crystal; case; method; remark; result
Mo thermal ALD on Mo(321) with MoO2I2 as the precursor and N2H4 as the co-reactant; doses: 10 Pa for 2 s then 100 Pa for 10 s, with 5 s purges; a mean-field microkinetic model on optB88-vdW//rev-vdW-DF2 (worse than guessing on published processes); "this model missed its lab check; every site acts as a step edge in the model; saturation is unsure, as dense layers rebuild the surface; no growth of Mo, with solid MoN favoured; that may be false, as this functional puts deposition too far uphill"; net growth per cycle (GPC) of Mo at 100 °C 0.00 atoms/nm²
thermal ALD of MoSi2 on Si-terminated tetragonal MoSi2(112) from MoO2Cl2, then SiH3CH3; doses: 10 Pa for 2 s then 100 Pa for 10 s, with 5 s purges; a mean-field microkinetic model on r2SCAN+rVV10//rev-vdW-DF2 (worse than guessing on published processes); "this model missed its lab check; some by-products' volatility is assumed; saturation is unsure, as dense layers rebuild the surface; no growth of MoSi2, with solid SiO2 favoured; that may be false, as this functional puts deposition too far uphill"; "net growth per cycle (GPC) of Mo at 200 °C 0.00 atoms/nm²; net growth per cycle (GPC) of Si at 200 °C 0.00 atoms/nm²; net growth per cycle (GPC) of Mo at 300 °C 0.00 atoms/nm²; net growth per cycle (GPC) of Si at 300 °C 0.00 atoms/nm²; net growth per cycle (GPC) of Mo at 400 °C 0.00 atoms/nm²; net growth per cycle (GPC) of Si at 400 °C 0.00 atoms/nm²"